Calculated properties

(1 0 0)-oriented PtNi8 surface in I4/mmm, 11.2 Å film / DFT (PBEsol) / calculated band gap: 0.0 eV
RhSbS3 in P21/m / HSE06+D3(BJ) / calculated band gap: 0.7 eV
TiVS4 in I41md / DFT-LDA / calculated band gap: 0.0 eV
vacancy-ordered double perovskite Rb2HfCl6 in Fm-3m, (111) surface, 17.5 Å film / r2SCAN+rVV10 / calculated band gap: 4.6 eV
(1 0 0)-oriented Co2AgCu surface in I4/mmm, 3.6 Å film / optB86b-vdW+SOC / calculated band gap: 0.0 eV
(1 1 1)-oriented L12 YbTl3 surface, 10.9 Å film / DFT (PBEsol) (remark: 4f levels left out) / calculated band gap: 0.0 eV
ordered LaCo2Si0.5Ge0.5N in Amm2 / HSEsol / calculated band gap: 0.0 eV
MgCd3Zn2Te3Se3 in Cm / hybrid DFT (HSE06) / calculated band gap: 1.7 eV
(1 0 0)-oriented Fe2TlS2 surface in I4/mmm, 3.6 Å film / BEEF-vdW / calculated band gap: 0.0 eV
(11-20)-oriented YScAu2Ga2 surface in P-3m1, 4.4 Å film / hybrid DFT (HSE06) / calculated band gap: 0.0 eV
K2ZrF6 in C2/c, (010) surface, 11.4 Å film / HISS / calculated band gap: 9.0 eV
CoRuNi2Si2 in Pmn21 / hybrid DFT (HSE06) / calculated band gap: 0.0 eV